{"formula": "gaseous Mo(cod)(CO)2", "case": "name: dicarbonyl(1,5-cyclooctadiene)molybdenum", "xc": "PBE0-D3(BJ)//ωB97X-D3(BJ)", "remark": "not checked against measurements", "IP_vert [eV]": 6.56, "adiabatic ionization potential [eV]": 6.36, "EA_v [eV]": 0.87, "EA_ad [eV]": 1.12, "vertical detachment energy of the anion [eV]": 1.45}
{"formula": "gaseous PhNO2", "case": "name: nitrobenzene", "xc": "r2SCAN-D4//ωB97X-D3(BJ)", "remark": "this method's mean absolute error is over its lab check's limit", "IP_vert [eV]": 9.80, "EA_ad [eV]": 1.20}
{"formula": "gaseous OsOF4", "case": "name: tetrafluorooxoosmium", "xc": "B2GP-PLYP-D3(BJ)//ωB97X-D3(BJ)", "remark": "not checked against measurements", "IP_vert [eV]": 11.12, "adiabatic ionization potential [eV]": 10.87, "EA_v [eV]": 2.32, "EA_ad [eV]": 3.26, "vertical detachment energy of the anion [eV]": 3.66}
{"formula": "gaseous MgO", "case": "name: magnesium monoxide", "xc": "ωB97M-V//ωB97X-D3(BJ)", "remark": "not checked against measurements; spin-contaminated", "IP_vert [eV]": 7.58, "adiabatic ionization potential [eV]": 7.56, "EA_ad [eV]": 1.68}
{"formula": "gaseous SiOF", "case": "name: fluorooxosilicon", "xc": "CCSD(T)//ωB97X-D3(BJ)", "remark": "not checked against measurements; spin-contaminated", "IP_vert [eV]": 10.90}
{"formula": "gaseous Mo(EtCp)2H2", "case": "name: bis(ethylcyclopentadienyl)dihydridomolybdenum", "xc": "r2SCAN-D4//ωB97X-D3(BJ)", "remark": "not checked against measurements", "IP_vert [eV]": 6.08, "adiabatic ionization potential [eV]": 5.89}
{"formula": "gaseous ScCp3", "case": "name: tris(cyclopentadienyl)scandium", "xc": "B2GP-PLYP-D3(BJ)//ωB97X-D3(BJ)", "remark": "not checked against measurements", "IP_vert [eV]": 6.73, "adiabatic ionization potential [eV]": 6.60, "EA_v [eV]": 0.18, "EA_ad [eV]": 0.44, "vertical detachment energy of the anion [eV]": 0.45}
{"formula": "gaseous Y(NH2)", "case": "name: amidoyttrium", "xc": "r2SCAN-D4//ωB97X-D3(BJ)", "remark": "not checked against measurements", "IP_vert [eV]": 5.66, "adiabatic ionization potential [eV]": 5.64}
{"formula": "gaseous SiMe3(acac)", "case": "name: (acetylacetonato)trimethylsilane", "xc": "B2GP-PLYP-D3(BJ)//ωB97X-D3(BJ)", "remark": "not checked against measurements", "IP_vert [eV]": 8.82, "adiabatic ionization energy (cation is a weakly bound complex of fragments) [eV]": 7.13, "EA_ad [eV]": 0.18, "vertical detachment energy of the anion [eV]": 0.83}
{"formula": "gaseous ZnMe(SiCl3)", "case": "name: methyl(trichlorosilyl)zinc", "xc": "ωB97M-V//ωB97X-D3(BJ)", "remark": "not checked against measurements", "IP_vert [eV]": 9.53, "adiabatic ionization potential [eV]": 8.98, "EA_ad [eV]": 0.67, "vertical detachment energy of the anion [eV]": 1.59}
{"formula": "gaseous Ga(allyl)", "case": "name: (allyl)gallium", "xc": "CCSD(T)//ωB97X-D3(BJ)", "remark": "not checked against measurements", "IP_vert [eV]": 7.94, "adiabatic ionization potential [eV]": 7.35}
{"formula": "gaseous BiCl", "case": "name: bismuth monochloride", "xc": "r2SCAN-D4//ωB97X-D3(BJ)", "remark": "not checked against measurements", "IP_vert [eV]": 8.27, "adiabatic ionization potential [eV]": 8.27, "EA_v [eV]": 1.39, "EA_ad [eV]": 1.59, "vertical detachment energy of the anion [eV]": 1.60}
{"formula": "gaseous Zn(OtBu)", "case": "name: (tert-butoxo)zinc", "xc": "CCSD(T)//ωB97X-D3(BJ)", "remark": "not checked against measurements", "IP_vert [eV]": 8.11, "EA_v [eV]": 1.53, "EA_ad [eV]": 1.71, "vertical detachment energy of the anion [eV]": 2.01}
{"formula": "gaseous RuCpCl(CO)2", "case": "name: dicarbonylchloro(cyclopentadienyl)ruthenium", "xc": "PBE0-D3(BJ)//ωB97X-D3(BJ)", "remark": "not checked against measurements", "IP_vert [eV]": 8.16, "adiabatic ionization potential [eV]": 7.90, "EA_v [eV]": 0.27, "EA_ad [eV]": 1.15, "vertical detachment energy of the anion [eV]": 1.88}
{"formula": "gaseous PdOCl", "case": "name: chlorooxopalladium", "xc": "PBE0-D3(BJ)//ωB97X-D3(BJ)", "remark": "not checked against measurements", "IP_vert [eV]": 10.65, "adiabatic ionization potential [eV]": 10.64, "EA_v [eV]": 3.11, "EA_ad [eV]": 3.17, "vertical detachment energy of the anion [eV]": 3.24}
{"formula": "gaseous Si(OMe)2(OtBu)", "case": "name: (tert-butoxo)dimethoxosilicon", "xc": "r2SCAN-D4//ωB97X-D3(BJ)", "remark": "not checked against measurements", "IP_vert [eV]": 7.30, "adiabatic ionization potential [eV]": 5.93, "EA_v [eV]": 0.28, "EA_ad [eV]": 1.20, "vertical detachment energy of the anion [eV]": 2.00}
{"formula": "gaseous IrF(CO)", "case": "name: carbonylfluoroiridium", "xc": "PBE0-D3(BJ)//ωB97X-D3(BJ)", "remark": "not checked against measurements", "IP_vert [eV]": 10.14, "adiabatic ionization potential [eV]": 9.74, "EA_v [eV]": 2.80, "EA_ad [eV]": 2.96, "vertical detachment energy of the anion [eV]": 3.10}
{"formula": "gaseous SiMe(OH)", "case": "name: hydroxo(methyl)silicon", "xc": "PBE0-D3(BJ)//ωB97X-D3(BJ)", "remark": "not checked against measurements", "IP_vert [eV]": 8.41, "adiabatic ionization potential [eV]": 8.01}
{"formula": "gaseous GaMe(SMe)", "case": "name: (methanethiolato)(methyl)gallium", "xc": "B2GP-PLYP-D3(BJ)//ωB97X-D3(BJ)", "remark": "not checked against measurements", "IP_vert [eV]": 7.32, "adiabatic ionization potential [eV]": 6.35, "EA_v [eV]": 1.08, "EA_ad [eV]": 1.57, "vertical detachment energy of the anion [eV]": 1.91}
{"formula": "gaseous MnI(CO)3", "case": "name: tricarbonyliodomanganese", "xc": "ωB97M-V//ωB97X-D3(BJ)", "remark": "not checked against measurements; the double hybrid and the other functionals disagree; a ground state's spin is unsure", "IP_vert [eV]": 8.96}
{"formula": "gaseous IrOBr3", "case": "name: tribromooxoiridium", "xc": "B2GP-PLYP-D3(BJ)//ωB97X-D3(BJ)", "remark": "not checked against measurements; spin-contaminated", "IP_vert [eV]": 9.56, "adiabatic ionization potential [eV]": 9.58, "EA_ad [eV]": 3.13, "vertical detachment energy of the anion [eV]": 4.45}
{"formula": "gaseous HfCpMe3", "case": "name: (cyclopentadienyl)trimethylhafnium", "xc": "r2SCAN-D4//ωB97X-D3(BJ)", "remark": "not checked against measurements", "IP_vert [eV]": 8.35, "adiabatic ionization potential [eV]": 8.12}
{"formula": "gaseous IrCl(CO)3", "case": "name: tricarbonylchloroiridium", "xc": "ωB97M-V//ωB97X-D3(BJ)", "remark": "not checked against measurements", "IP_vert [eV]": 9.06, "adiabatic ionization potential [eV]": 8.90, "EA_v [eV]": 1.28, "EA_ad [eV]": 1.50, "vertical detachment energy of the anion [eV]": 1.77}
{"formula": "gaseous GeH(NMe2)2", "case": "name: bis(dimethylamido)hydridogermanium", "xc": "r2SCAN-D4//ωB97X-D3(BJ)", "remark": "not checked against measurements", "IP_vert [eV]": 6.50, "adiabatic ionization potential [eV]": 5.96, "EA_v [eV]": 0.61, "EA_ad [eV]": 1.52, "vertical detachment energy of the anion [eV]": 2.19}
{"formula": "gaseous SiMe3(CH2Ph)", "case": "name: (benzyl)trimethylsilane", "xc": "B2GP-PLYP-D3(BJ)//ωB97X-D3(BJ)", "remark": "not checked against measurements", "IP_vert [eV]": 8.39, "adiabatic ionization potential [eV]": 7.99}
{"formula": "gaseous As(OEt)2", "case": "name: diethoxoarsenic", "xc": "PBE0-D3(BJ)//ωB97X-D3(BJ)", "remark": "not checked against measurements", "IP_vert [eV]": 7.66, "adiabatic ionization potential [eV]": 6.78, "EA_v [eV]": 0.56, "EA_ad [eV]": 0.91, "vertical detachment energy of the anion [eV]": 1.14}
{"formula": "gaseous InH(NEtMe)", "case": "name: (ethylmethylamido)hydridoindium", "xc": "ωB97M-V//ωB97X-D3(BJ)", "remark": "not checked against measurements", "IP_vert [eV]": 7.44, "adiabatic ionization potential [eV]": 6.21, "EA_v [eV]": 1.10, "EA_ad [eV]": 1.65, "vertical detachment energy of the anion [eV]": 1.98}
{"formula": "gaseous SiHCl2Br", "case": "name: bromodichlorosilane", "xc": "ωB97M-V//ωB97X-D3(BJ)", "IP_vert [eV]": 11.18, "adiabatic ionization potential [eV]": 10.72}
{"formula": "gaseous GaMe3(SMe2)", "case": "name: (dimethyl sulfide)trimethylgallium", "xc": "r2SCAN-D4//ωB97X-D3(BJ)", "remark": "not checked against measurements", "IP_vert [eV]": 8.42, "adiabatic ionization potential [eV]": 7.51, "AEA (anion consists of loosely bound fragments) [eV]": 0.29}
{"formula": "gaseous VO(NH2)2", "case": "name: diamidooxovanadium", "xc": "B2GP-PLYP-D3(BJ)//ωB97X-D3(BJ)", "remark": "not checked against measurements", "IP_vert [eV]": 7.39, "adiabatic ionization potential [eV]": 7.27, "EA_v [eV]": 0.06, "EA_ad [eV]": 0.55, "vertical detachment energy of the anion [eV]": 1.29}
{"formula": "gaseous MoClI", "case": "name: chloroiodomolybdenum", "xc": "B2GP-PLYP-D3(BJ)//ωB97X-D3(BJ)", "remark": "not checked against measurements", "IP_vert [eV]": 8.35, "adiabatic ionization potential [eV]": 8.23, "EA_ad [eV]": 2.59}
{"formula": "gaseous RuI3", "case": "name: ruthenium triiodide", "xc": "r2SCAN-D4//ωB97X-D3(BJ)", "remark": "not checked against measurements", "IP_vert [eV]": 8.12, "EA_ad [eV]": 3.45}